compound & space group & system & theory & remark & result \\
\hline
monoclinic ZrO₂(1̄11) hydroxylated to 4.5 bridged OH groups/nm² & - & C atom (bonded to 3 H and C; one of 2 alike) of intact adsorbed iPrOH, adsorbate coverage of 0.75 per nm² & PBEsol ΔSCF on r2SCAN+rVV10 geometries & not checked against measurements; a bond of the surface opens & carbon 1s binding-energy shift relative to gas-phase (CH3)2CHOH C bonded to 3 H and C, averaged over 2 such atoms -0.86 eV \\
HfO₂ (hafnium(IV) oxide) & Pca2₁ & Re dopant on a Hf site (ReHf) & DD-RSH-CAM & a further charge may be stable & lowest stable charge state q -5 e \\
elementary step SiH₄* → SiH₃* + H* on RuSi(110) (CsCl structure, Ru/Si termination) precovered with 14.4 Si nm⁻² & - & surface cell area 0.97 nm² & RPBE//rev-vdW-DF2 & the surface itself rearranges; it binds differently on the clean surface & ΔEa,app (covered − clean), with gas-phase reference states 1.65 eV \\
SiO₂(101) (α-cristobalite, 4.9 single silanols/nm²) & - & band of the symmetric C-H stretch of CH3 bonded to Si (3 modes per cell) at the reacting site before the step O-SiMe3* + SiCl4 → O-SiCl3* + SiMe3Cl (earlier: SiMe3(NMe2) binds at O-H and loses NMe2 as HNMe2), cell area 1.6 nm² & HSE06-D3(BJ) & not checked against measurements & infrared intensity per cell for polarization perpendicular to the surface 2.3 km/mol \\
clean GaN(101̄0) (ε∥ = +1.5%) & - & reaction Ga(CH3)3(g) → Ga(CH3)2* + CH3* (dissociative adsorption; Ga(CH3)2 goes to the N atom and CH3 to the Ga atom) at two bonded surface atoms (bare Ga and bare N), 1.35 nm² surface cell & HSE06-D3(BJ)//r2SCAN+rVV10 & not checked against measurements & precursor-state adsorption energy before reaction (negative = bound) -1.73 eV; energy change on going from the separated reactants to the product -2.65 eV \\
a-InGaZnO (In:Ga:Zn = 2:1:2) & - & Ga atom (with a share of the trapped electrons; neighbours O at 1.86, 1.90 and 1.93 Å; nearest metal Ga at 2.39 Å; 2.55 Å from the defect) at interstitial H (charge -1; as a hydroxyl; nearest metals Ga at 2.3 Å, Ga at 2.5 Å, Ga at 2.6 Å, Zn at 2.6 Å and In at 2.6 Å) & HSE06 on r2SCAN geometries & such values missed their lab check; a learned potential made the glass; metals trap two of the electrons, and in HSE06 such forms are almost never as stable as charge +1; includes a lasting rearrangement of the glass & ⁷¹Ga QCC (C_Q) 22.5 MHz; ηQ 0.81 \\
amorphous Ga-Zn oxide (Ga:Zn = 1:5) & - & O atom (bonded to 1 Ga and 3 Zn; 3.18 Å from the defect) at an O vacancy holding one H (charge -1; as H on metal; the missing O was bonded to 4 Zn; nearest metals Zn at 1.6 Å, Zn at 1.7 Å, Zn at 1.7 Å, Zn at 2.2 Å and Zn at 3.5 Å) & r²SCAN & not checked against measurements; a learned potential made the glass; metals trap two of the electrons, and in HSE06 such forms are almost never as stable as charge +1; without the cell's charged background, about 0.2 eV higher per unit of positive charge; with the core hole its sign may differ & initial-state O 1s core-level binding energy shift relative to the O average in the defect-free film 0.43 eV; defect-induced initial-state shift in the O 1s binding energy of the same atom -0.22 eV \\